Computed values

According to B2GP-PLYP-D3(BJ)//ωB97X-D3(BJ), the gas-phase dissociative electron attachment e⁻ + TaOBr2 → TaOBr⁻ + Br (remark: not checked against measurements; includes a large, rough spin-orbit shift) has a thermochemical threshold energy at 0 K of 2.81 eV.

At the rev-vdW-DF2 level, interstitial B in the subsurface of Al/Sc-terminated Al3Sc(111) (B coverage of 1.1 atoms/nm², most favorable site 2.15 to 4.3 Å beneath the surface) (remark: a host atom moved far off its site) shows a largest displacement of a host atom of 1.33 Å and a strain energy of the host lattice of 1.37 eV.

According to DFT-r2SCAN, an O atom (bonded to 2 In, 1 Ga and 1 Zn; 3.79 Å from the defect) at an O vacancy (charge +2; the missing O was bonded to 1 In, 1 Ga and 2 Zn; nearest metals Ga at 2.0 Å, Zn at 2.1 Å, Zn at 2.2 Å, In at 2.4 Å and Ga at 3.5 Å) in amorphous InGaZnO4 (a-InGaZnO4) (remark: such values missed their lab check; a learned potential made the glass) has a quadrupole coupling C_Q of ¹⁷O of -2.73 MHz and a field-gradient asymmetry η of 0.47.

At the LAK on r2SCAN geometries level, a Zn atom (bonded to 3 O; 3.01 Å from the defect) at interstitial H (charge +1; as a hydroxyl; nearest metals Zn at 2.3 Å, In at 2.6 Å, In at 2.7 Å, In at 2.7 Å and Zn at 3.0 Å) in amorphous multicomponent oxide with In, Ga and Zn cations in a mole ratio of 5:1:3 (remark: such values missed their lab check; a learned potential made the glass) shows a quadrupole coupling C_Q of ⁶⁷Zn of 55.6 MHz.

At the optB88-vdW//rev-vdW-DF2 level, Mo(NH3)(OH)* → Mo(NH2)(OH)* + H* on the Mo/N-terminated β-Mo2N(001) surface (remark: this method puts whole depositions too far uphill; the program warned about an electronic state) shows a reaction energy (each species adsorbed separately) of -1.13 eV.

According to DFT (LDA), wurtzite AlN with Zn on 25% of the cation sites and Sn on 25% of the cation sites (stress-free, one quasi-random Al24Zn12Sn12N48 cell) (remark: not checked against measurements) has a lattice constant a of 3.211 Å and a lattice constant c of 5.190 Å.

At the PBE0-D3(BJ)//ωB97X-D3(BJ) level, gaseous Rh(CO)(NH3) (name: ammine(carbonyl)rhodium) (remark: not checked against measurements) shows a vertical ionization energy of 6.91 eV, a vertical electron affinity of 0.62 eV, an adiabatic electron affinity of 0.79 eV and an anion vertical detachment energy of 0.88 eV.

According to ωB97M-V/SMD//B3LYP-D4, the intermediate in the aqueous cleavage of the Si-C bond of Si(OSiH3)2(OH)-CH3 (a cluster model of a low-k organosilicate) by HF (3 further explicit waters, etchant at 1 mol/L, associative path; at this point: adduct) has a Si-C Wiberg bond order (bond to the leaving group) of 0.77, an intrinsic atomic orbital charge on the central Si of 1.81 e, an intrinsic atomic orbital charge on the leaving C of -0.92 e and a Si-F Wiberg bond order (new bond) of 0.46.

At the PBEsol on r2SCAN+rVV10 geometries level, rutile TiO2 with 2 Ga for Ti and 1 O vacancy in 12 formula units (lowest arrangement found, stress-free, space group Pmm2, the ideal rutile cell's axes a ≤ b) (remark: not checked against measurements) shows a mean Born effective charge of O along a of -2.80 e, a mean Born effective charge of O along b of -2.80 e and a mean Born effective charge of O along c of -3.43 e.

At the RPBE at r2SCAN's lattice level, a carbon-on-aluminum substitution adjacent to an oxygen interstitial in alpha-aluminium oxide (#167) (charge +1, C1 symmetry, local vibrational mode: the highest of 4, mainly a stretch of O-C) (remark: its lab check passed, but had no case like this) shows a harmonic wavenumber of 1101 cm-1.

According to DFT-PBEsol, tetragonal HfO2 (P42/nmc) whose O sites are 3.12% vacant, uncompensated (constrained to polar-phase (111) (ε_biaxial = 0%), own most stable orientation, Hf32O62 per cell) (remark: not checked against measurements) has a shortest edge of the pseudocubic cell of 5.055 Å, a middle edge of the pseudocubic cell of 5.055 Å and a longest edge of the pseudocubic cell of 5.159 Å.

According to r2SCAN on r2SCAN+rVV10 geometries, the reaction La-O + HF → La-F + H-O of one molecule with one La-O bond in non-crystalline La2O3 (for one 2.39 Å La–O linkage taken as typical, its attacked La having 6 bonds to O and its outgoing O bridging 4 La at 91°, 99° and 159° to the linkage) (remark: the same calculation in r2SCAN+rVV10 missed its lab check on reaction energies; a learned potential made the glass; other bonds change too; the search is unsure in glasses with a metal; the molecule falls apart with no barrier; the attacked bond doesn't fully break) has a reaction energy (from the free gas and the empty glass, negative if favourable) of -1.36 eV.

At the r2SCAN + one-dimensional multiphonon theory with HSE06 coupling level, a scandium-on-silicon substitution in alpha-quartz silicon dioxide (#154) (total magnetization (μB): 1 for q = 0, 0 for q = -1) (remark: from an extrapolated curve; other routes probably dominate; near or past the s-wave limit, so it only shows fast capture; such values missed their lab check badly, and real capture can be far faster) shows a direct multiphonon capture cross-section at 300 K (hole capture at charge -1) of 4.8e-13 cm².

At the RPBE//r2SCAN+rVV10 level, MoCl5 adsorbed on pristine TiC(100) (1.21 nm² supercell) (remark: not checked against measurements) shows a molecular adsorption energy (negative if bound) of -2.07 eV.

At the ωB97M-V//ωB97X-D3(BJ) level, the gas-phase dissociative ionization e⁻ + MoCpMe2 → MoMe2⁺ + Cp + 2 e⁻ (remark: not checked against measurements; a ground state's spin is unsure) shows a thermochemical threshold energy at 0 K of 10.65 eV.

According to r2SCAN on r2SCAN+rVV10 geometries, a C atom (in C8H10O2Ru; bonded to 2 H, C and Ru; one of 2 alike) of the adsorbed product of the step Ru(dmbd)(CO)3 → Ru(dmbd)(CO)2* + CO* (dmbd = 2,3-dimethylbutadiene) on pristine TiN(100) (θ = 0.86 nm⁻²) (remark: the product may have lower forms; the hole is probably overscreened in this small cell; a charge-transfer final state, so the main line may lie higher) has a Bader charge of C (with the core hole, counting its charge) of -1.23 e and an adsorbate's gain of Bader electrons with the core hole (which overstates the charge transfer) of 0.68.

According to PBEsol + Boltzmann transport with a constant mean free path, Rh3 Te4 (#12) (relaxed using the r2SCAN functional, b the shortest axis and a the longest) (remark: the same calculation in r2SCAN missed its lab check; a component's sign depends on the scattering that is assumed) has an ordinary weak-field Hall coefficient at 295 K (negative if electron-like) (averaged over directions) of 3.85 ×10⁻¹⁰ m³/C.

At the ωB97M-V/C-PCM//B3LYP-D4 level, the Si(OH)3-NHSiH3 + N(CH3)4⁺/OH⁻ reaction in water (Si–N cleavage, silicon nitride cluster model) (with 3 extra water molecules treated explicitly, 1 mol L⁻¹ preassembled etchant, via an associative pathway) (remark: this method missed its lab check; ωB97M-V's Si-N barriers are far below those from measured etch rates) shows a Gibbs energy barrier at 25 °C (largest rise from the reactants or any minimum reached first) of 66.4 kJ/mol and a log10 of the Eyring rate per bond in s⁻¹ (25 °C, 1 mol/L of preassociated etchant) of 1.2.

According to r2SCAN+rVV10 with PBEsol's Born charges and ε∞, anatase-type TiO2 doped with 2 Ti-site Sc and 2 O-site Cl per 8 formula units (most stable of the configurations tested, unstressed P1 structure, axes as in ideal anatase with a ≤ b, single-domain constant-strain values at 0 K) (remark: this method missed its lab check) has a lowest principal static permittivity of 9.79, a middle principal static permittivity of 35.1 and a highest principal static permittivity of 37.6.

At the RPBE ΔSCF on r2SCAN+rVV10 geometries level, a surface Si atom (bonded to 3 Co and 3 Si, and to Se of the adsorbate; level with the adsorbate-free surface's top heavy atom) beside reacted H2Se (split into HSe (on Co and Si) and H (on Co)) on clean Si-Co-Si trilayer-terminated CoSi2(111) (θ = 0.91 nm⁻²) (remark: its lab check passed, but had no case like this; other products may be lower) shows a core-level Si 2p3/2 binding energy (from the Fermi level, calibrated to one measured line) of 99.42 eV and a core-level Si 2p3/2 binding-energy shift (relative to the substrate's own line) of -0.07 eV.

At the RPBE level, the aluminum adatom on the lanthanum-terminated (100) face of C15-type Al2La (without reconstruction, thermodynamically most stable termination) (remark: the same calculation in r2SCAN missed its lab check on pure metals' adatoms; uses lower magnetic states in which it wasn't relaxed; this ideal face wouldn't be stable in equilibrium) shows a migration barrier (along the slower of two perpendicular surface axes) of 0.93 eV and a migration barrier (along the faster of two perpendicular surface axes) of 0.59 eV.

According to HSE06-D3(BJ)//r2SCAN+rVV10, the reaction Hf* + 4 F* + 4 SiCl4(g) → Hf vacancy + HfCl4(g) + 4 SiFCl3(g) at a top Hf atom (originally bonded to 6 F) on non-crystalline HfOF2 (1.39 nm² surface cell) (remark: r2SCAN+rVV10 missed its lab check on which materials etch; one site of one small amorphous model) has an overall reaction energy per atom removed of 1.30 eV.

At the scalar-relativistic CCSD(T) level, the Xe + Cs system (two neutral atoms in free space) (lowest state found, referenced to the free atoms) (remark: not checked against measurements) shows an interaction energy (2.6 Å apart) of 3.190 eV, an interaction energy (2.8 Å apart) of 1.759 eV, an interaction energy (3 Å apart) of 0.958 eV, an interaction energy (3.25 Å apart) of 0.442 eV, an interaction energy (3.5 Å apart) of 0.204 eV and an interaction energy (3.75 Å apart) of 0.097 eV.

According to PBEsol ΔSCF on r2SCAN+rVV10 geometries, AlN(10-10), with one OH on each top Al and one H on each top N (remark: its lab check passed, but had no case like this; the surface is metastable, as it has a lower form; its calibration, in a metal, may not carry over) has a core-level Al 2p3/2 binding energy (interior line, about 6 Å deep, from the vacuum level, calibrated to one measured line) of 78.13 eV.